First-principles data

DFT (PBEsol) predicts that NaCeS2 in R-3m has a lattice constant a of 4.079 Å, a lattice constant c of 19.70 Å, a density of 3.989 g/cm³, a mean distance to the nearest neighbour of 2.840 Å and a mean distance from Na to its 6 nearest neighbours of 2.935 Å.
When unstrained BAsO4 (H0_7, I-4) is measured, a = 4.468, c = 6.81 Å. When unstrained BAsO4 (tetragonal, I-4) is measured, the density is 3.642 g/cm³ (calculated from X-ray cell). r2SCAN meta-GGA gives cristobalite-type BAsO4 ((110) biaxial strain, ε = -1.2%) a lattice constant a of 4.487 Å, a lattice constant c of 6.742 Å, a density of 3.664 g/cm³, a mean distance to the nearest neighbour of 1.506 Å, a shortest distance from O to its first shell of neighbours of 1.469 Å and a longest distance from O to its first shell of neighbours of 1.469 Å.
r2SCAN meta-GGA predicts that tetragonal TiSi4C5 in #82 ((001) biaxial strain, ε = +1.2%) has a lattice constant a of 7.080 Å, a lattice constant c of 4.398 Å, a density of 3.319 g/cm³, a mean distance to the nearest neighbour of 1.912 Å, a shortest distance from C to its first shell of neighbours of 1.895 Å and a longest distance from C to its first shell of neighbours of 2.037 Å.
HSE06 hybrid DFT gives monoclinic WCa3O6 in #12 a lattice constant a of 9.730 Å, a lattice constant b of 5.722 Å, a lattice constant c of 5.649 Å, a density of 5.072 g/cm³, a mean distance to the nearest neighbour of 2.032 Å and a β of the conventional cell of 123.6 °.
r2SCAN meta-GGA predicts that hexagonal Ca3As2P in #189 (+0.75% uniaxial strain parallel to [0001]) has a lattice constant a of 7.769 Å, a lattice constant c of 5.892 Å, a density of 3.246 g/cm³, a mean distance to the nearest neighbour of 2.708 Å, a shortest distance from As to its first shell of neighbours of 2.545 Å and a longest distance from As to its first shell of neighbours of 2.545 Å.
r2SCAN meta-GGA predicts that TaWMo in Amm2 has a lattice constant a of 3.200 Å, a lattice constant b of 4.524 Å, a lattice constant c of 13.59 Å, a density of 15.56 g/cm³ and a mean distance to the nearest neighbour of 2.755 Å.
HSE06 hybrid DFT predicts that tetragonal MgCaS2 in #123 has a lattice constant a of 3.873 Å, a lattice constant c of 5.476 Å, a density of 2.597 g/cm³ and a mean distance to the nearest neighbour of 2.738 Å.
r2SCAN meta-GGA predicts that LuZrTi2P2 in I4mm (-1.5% biaxial strain in the (001) plane) has a lattice constant a of 3.689 Å, a lattice constant c of 14.73 Å, a density of 7.019 g/cm³, a mean distance to the nearest neighbour of 2.651 Å, a shortest distance from Ti to its first shell of neighbours of 2.609 Å and a longest distance from Ti to its first shell of neighbours of 2.635 Å.
r2SCAN meta-GGA predicts that tetragonal Sn3Ge2Si in #119 has a lattice constant a of 4.308 Å, a lattice constant c of 18.26 Å, a density of 5.189 g/cm³ and a mean distance to the nearest neighbour of 2.632 Å.
r2SCAN meta-GGA gives RbLi2BiBr3Cl3 in P1 (-0.5% biaxial strain in the (100) plane) a lattice constant a of 6.816 Å, a lattice constant b of 6.774 Å, a lattice constant c of 8.887 Å, a density of 3.382 g/cm³, a mean distance to the nearest neighbour of 2.682 Å and a shortest distance from Rb to its first shell of neighbours of 3.245 Å.
HSE06 hybrid DFT predicts that trigonal Bi2O2S in #164 ((0001) biaxial strain, ε = +2%) has a lattice constant a of 4.032 Å, a lattice constant c of 6.635 Å, a density of 8.567 g/cm³, a mean distance to the nearest neighbour of 2.415 Å, a shortest distance from Bi to its first shell of neighbours of 2.275 Å and a longest distance from Bi to its first shell of neighbours of 2.419 Å.
r2SCAN meta-GGA gives orthorhombic AlZnMg in #74 a lattice constant a of 5.209 Å, a lattice constant b of 5.436 Å, a lattice constant c of 7.321 Å, a density of 3.738 g/cm³ and a mean distance to the nearest neighbour of 2.752 Å.